| crystal | symmetry | theory | result |
|---|---|---|---|
| tetragonal BaAg6Sb2 | P4/mmm | r2SCAN meta-GGA | shortest Ag–Sb bond length 2.80 Å; nearest-neighbour Ag–Ag distance 2.85 Å; shortest Ba–Sb bond length 3.71 Å |
| tetragonal Mg3TaPt12 | P4/mmm | r2SCAN meta-GGA | shortest Mg–Pt bond length 2.75 Å; nearest-neighbour Pt–Pt distance 2.76 Å; shortest Ta–Pt bond length 2.76 Å |
| TiV2Pt | Ama2 | r2SCAN meta-GGA | nearest-neighbour V–V distance 2.42 Å; shortest Ti–V bond length 2.43 Å; shortest Ti–Pt bond length 2.70 Å |
| triclinic RePCl9 | P-1 | r2SCAN+rVV10 | shortest P–Cl bond length 1.94 Å; shortest Re–Cl bond length 2.30 Å |
| Rb2ReBr5Cl | I4mm | r2SCAN+rVV10 | shortest Re–Cl bond length 2.37 Å; shortest Re–Br bond length 2.51 Å; shortest Rb–Br bond length 3.65 Å |
| hexagonal Fe6AlGe | P-6m2 | r2SCAN meta-GGA | nearest-neighbour Fe–Fe distance 2.48 Å; shortest Fe–Al bond length 2.58 Å; shortest Fe–Ge bond length 2.58 Å |
| monoclinic Ca2In2Bi3 | C2/m | r2SCAN+rVV10 | shortest In–Bi bond length 3.02 Å; shortest Ca–Bi bond length 3.20 Å |
| tetragonal La3Mg2In | P4/mmm | r2SCAN meta-GGA | shortest La–In bond length 3.42 Å; shortest La–Mg bond length 3.43 Å |
| Sr3Pd6PtB2 | R-3m | r2SCAN meta-GGA | shortest Pd–B bond length 2.15 Å; shortest Pd–Pt bond length 2.89 Å; shortest Sr–Pd bond length 3.16 Å; shortest Sr–Pt bond length 3.27 Å |
| orthorhombic YMnAl2 | Cmcm | r2SCAN meta-GGA | nearest-neighbour Al–Al distance 2.62 Å; shortest Mn–Al bond length 2.65 Å; shortest Y–Mn bond length 2.97 Å |
| Am(CO3)F | P-62m | r2SCAN meta-GGA | shortest C–O bond length 1.28 Å; shortest Am–F bond length 2.31 Å |
| hexagonal Hf2Mo3Si | P63/mmc | r2SCAN meta-GGA | nearest-neighbour Mo–Mo distance 2.56 Å; shortest Mo–Si bond length 2.65 Å; shortest Hf–Mo bond length 3.07 Å |